formula, theory, N(E) within ~0.2 eV of E_F [states/eV per atom], ⟨v_F⟩ [10⁵ m/s]
CsCl-type MgSc, DFT-PBEsol, 1.231, 3.183